Computed values

1. FeCoSi (Pnma, No. 62): HSE06 electronic density of states near the Fermi level (within about 0.4 eV) 0.257 states/eV per atom, spin polarisation of the electronic states near the Fermi level -19.85 %, largest local spin magnetic moment μ<sub>spin</sub> 3.017 μ_B
2. Cr2RhN (R3m): r²SCAN lattice parameter a 2.687 angstrom, unit-cell edge length c 19.85 angstrom, mass density 8.867 g/cc, avg. NN distance r<sub>NN</sub> 2.112 angstrom, minimum interatomic distance 1.955 angstrom
3. K<sub>2</sub>FeRuO<sub>6</sub> (R3m, No. 160): SCAN+rVV10 electronic density of states near the Fermi level (within about 0.4 eV) 0.178 states/eV per atom, spin polarisation of the electronic states near the Fermi level 0.70 %, largest local spin magnetic moment μ<sub>spin</sub> 1.647 μ_B
4. magnesium aluminate (I4<sub>1</sub>/amd, No. 141), silver substituting for aluminum, 1 in 8: r²SCAN ΔE<sub>sub</sub> 9.37 eV
5. La<sub>2</sub>Pd<sub>3</sub>AgP<sub>4</sub> (C222, No. 21), gold substituting for palladium (4-fold site), 1 in 9: HSE06 ΔE<sub>sub</sub> 0.99 eV
6. (11-20) InAl<sub>3</sub>N<sub>2</sub>As<sub>2</sub> surface (P3m1, No. 156), 7.3 Å film: PBEsol avg. NN distance r<sub>NN</sub> 2.086 angstrom, z<sub>max</sub> − z<sub>min</sub> of the slab's atomic positions 6.663 angstrom, minimum interatomic distance 1.801 angstrom
7. Sr<sub>2</sub>MgAu<sub>4</sub>In<sub>3</sub> (C222, No. 21), lithium substituting for gold (site 1 of 3), 1 in 12: mBEEF (remark: doubtful: it includes the strain energy of another functional's geometry) ΔE<sub>sub</sub> 0.25 eV
8. (11-20) Sc<sub>4</sub>GaGeC<sub>2</sub> surface (P-6m2, No. 187), 6.5 Å film: BEEF-vdW (remark: doubtful: it includes the strain energy of another functional's geometry) surface energy γ 1.38 J/m2